Simulation summary

- MoN in Pnma, interstitial Nb: PBEsol on r2SCAN geometries (remark: not checked against measurements; the perfect host can distort, which makes this less sure; it pushes an atom of Mo off its site) solution energy of Nb relative to bulk Nb 7.13 eV
- F-43m AlAs containing 6.8×10²⁰ cm⁻³ of C_Al defects (3.12% of Al sites), regularly spaced neutral dopants, constrained to the pristine r2SCAN cell, no SO coupling: LAK on r2SCAN geometries (remark: not checked against measurements) calculated mean in-gap impurity-band position ⟨E$_{IB}$⟩ − E$_{VBM}$ (minority spin) 1.68 eV, calculated low-energy edge of the spin-minority impurity band (IB) in the forbidden gap, measured from the VB top 1.34 eV, calculated minority-spin in-gap impurity band maximum above the valence band edge 1.77 eV, percentage occupancy of the spin-down (minority) impurity band in the gap 3 %, percentage carbon character of the dopant-induced in-gap band in the minority spin channel 23 %, proportion of the impurity-induced minority-spin gap states on the carbon atom's nearest neighbours 40 %
- HfZrO4 in Pc, Rh on Hf's site, net spin 0 μB at charge -1 and 1 μB at charge -2: DFT-r2SCAN (remark: from an extrapolated curve; such barriers missed their lab check, and real ones can be far lower) classical barrier for electron capture at charge state -1 (configuration-coordinate diagram) 0.02 eV
- divanadium nitride in #162, tin in an interstitial position: DFT-r2SCAN (remark: not checked against measurements) solution energy of Sn relative to bulk Sn 7.31 eV
- luzonite Ga$_{0.75}$Al$_{0.25}$As in #215, yttrium replacing gallium, atomically ordered alloy, each species in equilibrium with its pure elemental phase: r2SCAN with HSE06 band edges (remark: not checked against measurements) formation energy (E$_F$ = E$_g$/2) -0.48 eV, equilibrium charge state for a mid-gap Fermi level 0.00 e
- Cr at the Σ19 (116)[1-10] symmetric tilt grain boundary in bcc Mo, substituting for Mo 3.3 Å from the boundary plane, one solute atom per 0.61 nm²: DFT-r2SCAN (remark: this method missed its lab check) segregation energy relative to a substitutional site in bulk Mo (negative = favorable segregation) -0.10 eV
- gaseous Co(CH3N(CH3)NH)Cl: PW6B95-D3(BJ)//ωB97X-D3(BJ) doublet energy relative to the quartet state 27.5 kJ mol⁻¹
- hydroxyl-terminated monoclinic HfO$_2$ (-111) (terminal OH: 2.3 nm⁻², bridging OH: 2.3 nm⁻², H$_2$O: 2.3 nm⁻²), O atom (in C5HF6O2; bonded to C; accepting 2 H bonds from O) of reacted hexafluoroacetylacetone (enol) (split into C5HF6O2 (on Hf) and H (on O)), surface concentration Γ = 0.76 nm⁻²: HSE06 ΔSCF on r2SCAN+rVV10 geometries (remark: its lab check passed, but had no case like this; other products may be lower) O 1s BE (vs. E$_{vac}$ of the adsorbate-free surface, one-point calibration to experiment) 536.80 eV, oxygen 1s core-electron binding energy shift (ΔCEBE) from the same level in the substrate 2.07 eV